Relaxed structures from a DFT study of HI adsorbed on Ir(111) precovered with 1.9 hfac per nm²

They can include metastable forms and reference structures, such as a clean host or a free molecule. Learned potentials proposed many of the starting structures, and made any amorphous part.

A slab (C15F18H4IIr150O6), relaxed in rev-vdW-DF2 with the first 100 atoms held:
194
Lattice="13.643 0 0 -6.8215 11.8152 0 0 0 30" pbc="T T F"
Ir 1.364 0.788 6
Ir 4.093 0.788 6
Ir 6.821 0.788 6
Ir 9.55 0.788 6
Ir 12.279 0.788 6
Ir 0 3.151 6
Ir 2.729 3.151 6
Ir 5.457 3.151 6
Ir 8.186 3.151 6
Ir 10.914 3.151 6
Ir -1.364 5.514 6
Ir 1.364 5.514 6
Ir 4.093 5.514 6
Ir 6.822 5.514 6
Ir 9.55 5.514 6
Ir -2.729 7.877 6
Ir 0 7.877 6
Ir 2.729 7.877 6
Ir 5.457 7.877 6
Ir 8.186 7.877 6
Ir -4.093 10.24 6
Ir -1.364 10.24 6
Ir 1.364 10.24 6
Ir 4.093 10.24 6
Ir 6.822 10.24 6
Ir 0 0 8.228
Ir 2.729 0 8.228
Ir 5.457 0 8.228
Ir 8.186 0 8.228
Ir 10.914 0 8.228
Ir -1.364 2.363 8.228
Ir 1.364 2.363 8.228
Ir 4.093 2.363 8.228
Ir 6.822 2.363 8.228
Ir 9.55 2.363 8.228
Ir -2.729 4.726 8.228
Ir 0 4.726 8.228
Ir 2.729 4.726 8.228
Ir 5.457 4.726 8.228
Ir 8.186 4.726 8.228
Ir -4.093 7.089 8.228
Ir -1.364 7.089 8.228
Ir 1.364 7.089 8.228
Ir 4.093 7.089 8.228
Ir 6.821 7.089 8.228
Ir -5.457 9.452 8.228
Ir -2.729 9.452 8.228
Ir 0 9.452 8.228
Ir 2.729 9.452 8.228
Ir 5.457 9.452 8.228
Ir 0 1.575 10.456
Ir 2.729 1.575 10.456
Ir 5.457 1.575 10.456
Ir 8.186 1.575 10.456
Ir 10.914 1.575 10.456
Ir -1.364 3.938 10.456
Ir 1.364 3.938 10.456
Ir 4.093 3.938 10.456
Ir 6.822 3.938 10.456
Ir 9.55 3.938 10.456
Ir -2.729 6.301 10.456
Ir 0 6.301 10.456
Ir 2.729 6.301 10.456
Ir 5.457 6.301 10.456
Ir 8.186 6.301 10.456
Ir -4.093 8.665 10.456
Ir -1.364 8.665 10.456
Ir 1.364 8.665 10.456
Ir 4.093 8.665 10.456
Ir 6.821 8.665 10.456
Ir -5.457 11.027 10.456
Ir -2.729 11.027 10.456
Ir 0 11.027 10.456
Ir 2.729 11.027 10.456
Ir 5.457 11.027 10.456
Ir 1.364 0.788 12.684
Ir 4.093 0.788 12.684
Ir 6.821 0.788 12.684
Ir 9.55 0.788 12.684
Ir 12.279 0.788 12.684
Ir 0 3.151 12.684
Ir 2.729 3.151 12.684
Ir 5.457 3.151 12.684
Ir 8.186 3.151 12.684
Ir 10.914 3.151 12.684
Ir -1.364 5.514 12.684
Ir 1.364 5.514 12.684
Ir 4.093 5.514 12.684
Ir 6.822 5.514 12.684
Ir 9.55 5.514 12.684
Ir -2.729 7.877 12.684
Ir 0 7.877 12.684
Ir 2.729 7.877 12.684
Ir 5.457 7.877 12.684
Ir 8.186 7.877 12.684
Ir -4.093 10.24 12.684
Ir -1.364 10.24 12.684
Ir 1.364 10.24 12.684
Ir 4.093 10.24 12.684
Ir 6.822 10.24 12.684
Ir 5.438 0.007 14.919
Ir 8.182 0.004 14.879
Ir 10.915 0.003 14.908
Ir 1.375 2.355 14.906
Ir 4.087 2.358 14.899
Ir 6.808 2.368 14.892
Ir 9.558 2.363 14.911
Ir 12.278 2.357 14.907
Ir -2.719 4.728 14.875
Ir 0.009 4.732 14.896
Ir 2.739 4.728 14.938
Ir 5.446 4.736 14.93
Ir 8.187 4.739 14.906
Ir -4.09 7.096 14.909
Ir -1.351 7.104 14.928
Ir 1.369 7.095 14.927
Ir 4.1 7.083 14.923
Ir 6.832 7.09 14.901
Ir -5.449 9.436 14.922
Ir 2.722 9.447 14.891
Ir 5.463 9.446 14.897
Ir -0.005 9.454 14.898
Ir -6.818 11.81 14.879
Ir -4.089 11.813 14.916
Ir -2.733 9.458 14.963
Ir 6.865 3.946 17.049
Ir 0.002 1.56 17.072
Ir 8.179 1.583 17.063
Ir -1.363 3.939 17.075
Ir 1.332 3.902 17.053
Ir 4.11 3.949 17.096
Ir 9.567 3.949 17.065
Ir -2.719 6.255 17.057
Ir 2.719 6.32 17.121
Ir 5.439 6.321 17.093
Ir -4.109 8.679 17.124
Ir -1.352 8.666 17.097
Ir 4.059 8.708 17.053
Ir -5.511 11.033 17.07
Ir -2.713 11.04 17.125
Ir 2.707 11.03 17.063
Ir 5.462 11.024 17.067
Ir 0.029 11.081 17.057
Ir 2.698 1.563 17.197
Ir 5.474 1.611 17.195
Ir 10.905 1.568 17.181
Ir 0.006 6.265 17.179
Ir 8.215 6.282 17.177
Ir 1.349 8.693 17.202
Ir 6.79 8.668 17.195
O 4.533 3.616 19.027
O 5.533 6.846 19.023
O -0.852 8.825 19.04
C 4.764 2.26 19.11
C 6.614 7.701 19.107
C 0.438 8.345 19.111
O 2.628 6.059 19.193
C 7.883 6.807 19.248
O -3.937 8.392 19.192
O -2.94 11.028 19.205
C 3.365 1.568 19.253
C 0.326 6.786 19.252
C 1.501 6.091 19.744
C 9.105 7.423 19.72
C 3.399 0.214 19.78
H 7.62 5.915 19.834
I 10.967 1.637 19.868
H 2.723 2.22 19.863
H -0.563 6.559 19.857
F 6.942 2.645 20.058
F 5.22 9.364 20.139
H 10.074 0.296 20.236
F 1.168 10.389 20.156
C 5.742 2.05 20.286
C 6.353 8.64 20.298
C 1.123 9.04 20.305
F 5.981 0.737 20.528
F 2.395 8.611 20.492
F 7.372 9.511 20.488
F 0.723 4.084 20.703
F 9.991 5.51 20.807
C 1.387 5.237 21.027
C -3.866 6.844 20.987
F 1.446 0.245 21.098
F -2.688 7.424 21.244
C -4.049 11.769 21.17
F 5.251 2.594 21.422
F 6.213 7.93 21.444
F 2.58 4.904 21.521
F 0.444 8.793 21.452
F -3.901 10.501 21.563
F 0.673 5.862 21.981
F 3.315 0.759 22.105
F 8.975 6.992 22.06
